Simulation summary

adsorbate-free Si(001)-(2x1), band of the Si-H stretch of SiH bonded to three Si (one mode per cell) at the reacting site after the step SiH4(g) → SiH3* + H* (at the two atoms of one dimer (bare Si and bare Si)), 2.4 nm² supercell / rev-vdW-DF2 (remark: not checked against measurements; the product may have lower forms) / infrared intensity (per cell, field normal to the surface): 9.7 km/mol
amorphous SiO2 with 4.1 OH per nm², band of the rock of CH3 bonded to N (the 2nd highest in wavenumber of 3 such; 3 modes per cell) at the reacting site before the step O-H* + O-Hf(C5H5)(NMe2)2* → (O)2Hf(C5H5)(NMe2)* + HNMe2 (earlier: HfCp(NMe2)3 binds at O-H and loses NMe2 as HNMe2), 1.5 nm² cell / r2SCAN+rVV10 (remark: not checked against measurements; one small patch, and a learned potential made the glass) / infrared intensity (per cell, field normal to the surface): 3.2 km/mol